First-principles data

* dissociative ionization of gaseous Nb(O)H3 into NbH3 + O⁺ + 2 e⁻ by electron impact: PBE0-D3(BJ)//ωB97X-D3(BJ) (remark: not checked against measurements; a structure keeps a stray imaginary mode) thermochemical threshold at 0 K 21.54 eV
* In-Ga-O in the amorphous phase (In:Ga at. ratio 1:2), O atom (bonded to 3 In and 1 Ga; 2.94 Å from the defect) at interstitial H (charge -1; as H on metal; nearest metals Ga at 1.5 Å, In at 3.0 Å, In at 3.0 Å, Ga at 3.1 Å and Ga at 3.2 Å): DFT (r2SCAN) (remark: not checked against measurements; a learned potential made the glass; usually not the lowest form at this charge; without the cell's charged background, about 0.2 eV higher per unit of positive charge; with the core hole its sign may differ) initial-state chemical shift of the O 1s binding energy from its mean in the defect-free film 0.03 eV, O 1s BE shift (initial state only, same atom, defective minus pristine) 0.18 eV
* Pca2₁ Hf0.5Zr0.5O2 with 6.25% Sc on cation sites, compensated by vacancies on 1.56% of O sites, uniform cation-plane-crossing switching path through Pbcm (oxygen crosses), (111) film, ε_biax = 0%, one quasirandom Hf15Zr15Sc2O63 cell: HSE06 on r2SCAN+rVV10 geometries computed Eg (at the transition state) 4.94 eV
* IGZO (InGaZnO4) in P2/m, oxygen–indium divacancy (VO–VIn), in the cation-ordered cell, at the In site with 6 O nearest neighbours (average bond 2.19 Å) and the O site with 3 In and 1 Zn nearest neighbours (average bond 2.12 Å), spin moment 1 μB for charge +2 and 2 μB for charge +1, with the charge-+2 state metastable: HISS (remark: may be a broken-symmetry spin state; one charge is never the lowest (negative U); from an extrapolated curve; such barriers missed their lab check, and real ones can be far lower) ΔEb for hole capture, q = +1 (classical, from potential energy curves along the configuration coordinate) 0.15 eV, Marcus-theory energy barrier to hole capture, initial charge +1 0.16 eV